Calculated properties

At the rev-vdW-DF2 level, the reaction of adsorbed MoOF4 with adsorbed B to give adsorbed MoOF3 and adsorbed BF on Mo(110) pre-covered with 23.2 B atoms per nm² (in-plane cell area 1.12 nm²) (remark: the barrier may be too high, as the path starts above the reactants' lowest state; the barrier may be too low, as DFT didn't follow the whole path; DFT didn't follow the whole path) shows a Mo-F distance in the transition state (breaking bond) of 1.92 Å, a F-B distance in the transition state (forming bond) of 2.25 Å, a magnitude of the transition state's imaginary frequency (rigid slab) of 41 cm-1, a net Bader charge on the adsorbate in the transition state of 0.02 e and a zero-point correction to the forward barrier of -0.03 eV.
At the rev-vdW-DF2 level, Mo(NH3)F3* → Mo(NH3)F2* + F* on the Mo/N-terminated β-Mo2N(001) surface shows a Mo-F distance in the transition state (breaking bond) of 3.64 Å, a magnitude of the transition state's imaginary frequency (rigid slab) of 104 cm-1, a net Bader charge on the adsorbate in the transition state of -1.11 e and a zero-point correction to the forward barrier of -0.02 eV.